| compound | symmetry | case | method | remark | result |
|---|---|---|---|---|---|
| trigonal Pt2SSeTe2 | P-3m1, #164 | Br_S, substituted fraction x = 1/6 | HSE06+D3(BJ) | doubtful: it includes the strain energy of another functional's geometry | ΔE_sub 0.7 eV |
| cubic MgAgBi(110) | F-43m, #216 | 11.7 Å thick film | DFT (PBEsol) | - | surface energy γ 0.6 J m⁻² |
| orthorhombic Cs2LiMnO4 | Cmc21, #36 | F_O (site 2 of 3), substituted fraction x = 1/16 | HSE06 hybrid DFT | - | theoretical max. energy gap near EF 3.517 eV; theoretical energy separation between the highest filled and lowest empty states 3.517 eV; net spin magnetization integrated over the cell 9 Bohr magnetons; maximum site-projected spin moment 2.459 Bohr magnetons |
| trigonal InSb5Te9 | P3m1, #156 | V_Te^{×} (site 5 of 9), 45-atom supercell, elemental reference states | HSE06+D3(BJ) | doubtful: it includes the strain energy of another functional's geometry | formation enthalpy 2.1 eV |
| trigonal BeCdZnTe3 | P3m1, #156 | - | WC | - | hole effective mass (harmonic mean over directions) 0.242 m_e |
| TiPbO4 | I41md | neutral O vacancy (next to 1 Pb and 2 Ti), 24-atom cell, from the pure elements | DFT-LDA | doubtful: it includes the strain energy of another functional's geometry | formation enthalpy 1.9 eV |
| hexagonal Zr6RhBi2 | P-62m, #189 | Ge_Bi, substituted fraction x = 1/6 | r2SCAN meta-GGA | - | ΔE_sub -0.7 eV |
| Sc2Au6In | C2/m | (100) surface, 8.7 Å film | DFT (PBEsol) | - | density of states within about 0.2 eV of the Fermi energy 0.398 states/eV per atom |